## In-Ga-Zn oxide (amorphous, 2:1:3 metal atomic ratio), O atom (of a hydroxyl; neighbours Ga at 2.02 Å (which has 6 O), Zn at 2.08 Å (4 O); H at 0.987 Å; 0.99 Å from the defect) at interstitial H (charge +1; as a hydroxyl; nearest metals Zn at 2.3 Å, Ga at 2.5 Å, Ga at 2.6 Å, In at 2.6 Å and In at 2.9 Å)
HSE06 ΔSCF on r2SCAN geometries results
remark: a learned potential made the glass; without the cell's charged background, about 0.2 eV higher per unit of positive charge
O 1s core-level binding energy shift relative to the O average in the defect-free film: 1.19 eV

## In-Ga-Zn oxide (amorphous, 3:1:2 metal atomic ratio), O atom (neighbours Zn at 1.94 Å (which has 4 O), In at 2.08 Å (6 O), In at 2.21 Å (6 O), In at 2.28 Å (6 O); 2.69 Å from the defect) at interstitial H (charge -1; as H on metal; nearest metals In at 1.8 Å, Zn at 2.0 Å, Ga at 2.7 Å, In at 2.8 Å and Zn at 2.9 Å)
HSE06 ΔSCF on r2SCAN geometries results
remark: not checked against measurements; a learned potential made the glass; usually not the lowest form at this charge; includes a lasting rearrangement of the glass; without the cell's charged background, about 0.2 eV higher per unit of positive charge
O 1s core-level binding energy shift relative to the O average in the defect-free film: -0.50 eV

## amorphous In-Ga oxide (In:Ga = 1:5), O atom (neighbours Ga at 1.84 Å (which has 4 O), Ga at 1.92 Å (5 O), Ga at 2.01 Å (6 O); 2.8 Å from the defect) at an O vacancy holding one H (charge -1; as H on metal; the missing O was bonded to 3 Ga; nearest metals Ga at 1.9 Å, Ga at 2.1 Å, Ga at 2.2 Å, Ga at 3.2 Å and Ga at 3.3 Å)
HSE06 ΔSCF on r2SCAN geometries results
remark: not checked against measurements; a learned potential made the glass; metals trap two of the electrons, and in HSE06 such forms are almost never as stable as charge +1; without the cell's charged background, about 0.2 eV higher per unit of positive charge
O 1s core-level binding energy shift relative to the O average in the defect-free film: -0.41 eV

## zinc-blende GaAs [F-43m], O on As's site next to Zn on Ga's site, charge 0, atom: O with 3 Ga at 2.02 Å, part of the defect
PBEsol ΔSCF on r2SCAN geometries results
remark: such values missed their lab check; one k-point can split like atoms by about 0.3 eV; less sure, as charge may have moved towards the hole
O 1s core-level shift with respect to O_As in the +1 charge state: -0.17 eV

## pristine Si0.5Ge0.5(100) with buckled dimers in a p(2×2) arrangement, O atom (in O3Ru; bonded to Ru, and to Si of the surface) of reacted RuO4 (split into ORu (on Ge and Si), 2 × O (on Ge and Si) and O (on Si)), areal coverage of 0.82 per square nanometer
PBEsol ΔSCF on r2SCAN+rVV10 geometries results
remark: not checked against measurements; one random arrangement of the alloy; other products may be lower
O 1s binding energy minus that of O bonded to Ru in gaseous RuO4: -5.06 eV

## hydroxylated m-ZrO2(-111) at a bridging OH coverage of 4.5 nm⁻², O atom (bonded to Mo; accepting an H bond from O) of intact adsorbed MoOCl4, areal coverage of 0.75 per square nanometer
HSE06 ΔSCF on r2SCAN+rVV10 geometries results
remark: not checked against measurements; a bond of the surface opens
O 1s binding energy minus that of O bonded to Mo in gaseous MoOCl4: -2.84 eV

## In-Ga-Zn oxide (amorphous, 5:1:3 metal atomic ratio), O atom (of a hydroxyl; neighbours In at 2.11 Å (which has 6 O), Zn at 2.13 Å (5 O); H at 1.008 Å; 1.01 Å from the defect) at interstitial H (charge +1; as a hydroxyl; nearest metals In at 2.5 Å, In at 2.6 Å, Zn at 2.6 Å, In at 2.7 Å and Zn at 2.7 Å)
LAK ΔSCF on r2SCAN geometries results
remark: a learned potential made the glass; without the cell's charged background, about 0.2 eV higher per unit of positive charge
O 1s core-level binding energy shift relative to the O average in the defect-free film: 1.25 eV

## amorphous In-Ga-Zn oxide (In:Ga:Zn = 1:4:1), O atom (of a hydroxyl; neighbours Zn at 1.91 Å (which has 4 O), In at 2.18 Å (6 O); H at 0.973 Å; 0.97 Å from the defect) at interstitial H (charge +1; as a hydroxyl; nearest metals Zn at 2.4 Å, Ga at 2.6 Å, In at 2.7 Å, Ga at 2.9 Å and Ga at 3.3 Å)
LAK ΔSCF on r2SCAN geometries results
remark: a learned potential made the glass; without the cell's charged background, about 0.2 eV higher per unit of positive charge
O 1s core-level binding energy shift relative to the O average in the defect-free film: 0.91 eV

## In-Ga-Zn oxide (amorphous, 2:1:2 metal atomic ratio), O atom (of a hydroxyl; neighbours In at 2.07 Å (which has 6 O), In at 2.17 Å (5 O); H at 0.979 Å; 0.98 Å from the defect) at interstitial H (charge +1; as a hydroxyl; nearest metals In at 2.5 Å, In at 2.5 Å, In at 2.7 Å, Zn at 3.0 Å and In at 3.3 Å)
HSE06 ΔSCF on r2SCAN geometries results
remark: a learned potential made the glass; without the cell's charged background, about 0.2 eV higher per unit of positive charge
O 1s core-level binding energy shift relative to the O average in the defect-free film: 1.08 eV

## HfO2/SiO2 bilayer on (001) silicon, added O atom (bonded to 2 Si at 1.62 Å with an angle of 124°; 1.1 Å into the amorphous SiO2 from the Si/SiO2 interface at the channel's upper face) at interstitial O (charge 0; 1.1 Å into the amorphous SiO2 from the Si/SiO2 interface at the channel's upper face) in a stack
HSE06 ΔSCF results
remark: atoms' shifts narrowly missed their lab check; one small model of the interface; atoms move off their sites
O 1s core-level shift (CLS) referenced to the mean binding energy within the a-SiO2 on the channel's upper side in the absence of the defect: -0.50 eV

## clean β-Si3N4(0001) slab, O atom (bonded to C, and to Si of the surface; one of 2 alike) of intact adsorbed CoCp(CO)2, areal coverage of 0.67 per square nanometer
r2SCAN ΔSCF on r2SCAN+rVV10 geometries results
remark: not checked against measurements; the surface is metastable, as it has a lower form
core-level O 1s binding-energy shift (relative to O bonded to C in gaseous CoCp(CO)2): -1.08 eV
initial-state part of the O 1s shift (relative to O bonded to C in gaseous CoCp(CO)2): 0.12 eV
final-state (screening) part of the O 1s shift (relative to O bonded to C in gaseous CoCp(CO)2): -1.20 eV

## β-gallium oxide [C2/m, #12], complex formed by sulfur incorporated on the oxygen sublattice and sulfur incorporated on the oxygen sublattice (SO–SO), charge +2, on the O site with 3 Ga at 1.84 to 1.94 Å, atom: O with 4 Ga at 1.90 to 2.09 Å, 3.0 Å from the defect
r2SCAN ΔSCF results
remark: such values missed their lab check
O 1s XPS chemical shift vs. the equivalent site in the defect-free crystal: 0.78 eV
O 1s core-level binding energy shift relative to the average over O sites in the perfect crystal: 0.89 eV
O 1s BE shift due to initial-state effects, relative to the same lattice site in the pristine bulk: 0.93 eV
ΔEB(O 1s) due to final-state effects (vs. the same site in the pristine host): -0.15 eV

## orthorhombic Hf0.5Zr0.5O2(100)/amorphous Al2O3 stack, O atom (bonded to 3 Al at 1.78 to 1.83 Å; 2.6 Å from the defect's centre; 2.3 Å into the amorphous Al2O3 from the interface) at an O vacancy (charge 0; at the interface) in a stack
HSE06 ΔSCF results
remark: atoms' shifts narrowly missed their lab check; one small model of the interface; the alloy is an ordered stand-in; includes this model's interface dipole
O 1s core-level shift vs. the average line in pristine orthorhombic Hf0.5Zr0.5O2: 0.52 eV

## hafnium silicate [I4_1/amd, #141], complex formed by an oxygen vacancy and titanium incorporated on the hafnium sublattice (VO–TiHf), charge +2, atom: O with 2 Si at 1.65 to 1.76 Å and 1 Hf at 2.29 Å, 4.2 Å from the defect
HSE06 ΔSCF on r2SCAN geometries results
remark: such values missed their lab check
change in oxygen 1s binding energy from its perfect-crystal value: 1.74 eV

## In-Ga-Zn oxide (amorphous, 1:3:2 metal atomic ratio), O atom (of those within 4 Å) whose 1s level changes most at an O vacancy holding one H (charge -1; with two electrons trapped on metals)
LAK ΔSCF on r2SCAN geometries results
remark: not checked against measurements; a learned potential made the glass; without the cell's charged background, about 0.2 eV higher per unit of positive charge; some sites may ionize in a larger cell; some sites aren't minima in HSE06; some sites include a lasting rearrangement of the glass; most sites are probably less stable than at charge +1
average O 1s binding energy shift of the 3 O atoms coordinated by 1 In, 1 Ga and 1 Zn, with respect to the O average in the defect-free film: -0.59 eV

## hydroxylated wurtzite ZnO(0001) with a bridging OH density of 5.6 × 10¹⁴ cm⁻², O atom (in C4H13N2OSn; bonded to H and Sn, and to Zn of the surface; donating an H bond to O) of the adsorbed product of the step O-Sn(NMe2)3* + H2O → O-Sn(NMe2)2(OH)* + HNMe2 (earlier: Sn(NMe2)4 binds at O-H and loses NMe2 as HNMe2), areal coverage of 0.92 per square nanometer
PBEsol ΔSCF on r2SCAN+rVV10 geometries results
remark: not checked against measurements; the slab has an unscreened polarization field; the product may have lower forms
XPS chemical shift of O 1s vs. O bonded to 2 H in H2O(g): -5.61 eV